First-principles data

| compound | space group | system | functional | remark | result | observed |
|---|---|---|---|---|---|---|
| WSTe | R3m, rhombohedral | two-dimensional crystal, 2-layer stack | HSE06@PBE | doubtful | ionization energy 3.3 eV | - |
| (100)-oriented AgAl4 surface | C2/m, monoclinic | 8.2 Å thick | DFT-PBEsol | - | mean density of states in a window of roughly ±0.2 eV centred on E_F 0.329 states/eV per atom | - |
| rutile tin(IV) oxide | - | - | hybrid DFT (HSE06) | - | computed width of the largest electronic gap close to E_F 2.756 eV; computed energy gap between occupied and unoccupied states 2.756 eV | band gap 3.5 eV (approximate) |
| CuSnO2 | P4mm | - | DFT-PBEsol | doubtful: it includes the strain energy of another functional's geometry | E_form -0.8 eV per atom | - |